compound; space group; case; functional; result; expt.
tetragonal LaCuAuGe2; I-4m2; -; DFT-HSE06; theoretical electronic band gap 0.00 eV; -
triclinic H2ScBr5; P1; -; PET-OMat-S+D3(BJ) (machine-learned potential); lowest ω_opt(Γ) (< 0 if imaginary) 46.73 cm^-1; -
In2GaAl2Sb5; I-4m2; -; OFR2; heat of formation -0.18 eV atom⁻¹; -
tetragonal CsCuSi2; P4_2/mmc; -; RS-DDH; theoretical electronic band gap 1.71 eV; -
trigonal Cs2AgRhCl6; P-3m1; -; PET-OMAD-S (machine-learned potential); V/N 28.4 Å³ per atom; -
monoclinic Y4In3GaSe2; Pm; under uniaxial strain of +2.4% in the [010] direction, other dimensions fixed; DFT-HSE06; theoretical electronic band gap 0.00 eV; -
B1 tantalum(IV) carbide; -; ε_biax = -1.6% in the (110) plane; DFT-r2SCAN; "λ_ep 0.917; conduction-electron mean free path at 300 K 4.069 nm"; unstrained TaC (Fm-3m): electron–phonon coupling constant = 0.62
cubic gallium orthoniobate; F-43m; -; DFT-PBEsol; theoretical minimum vertical band gap 5.121 eV; -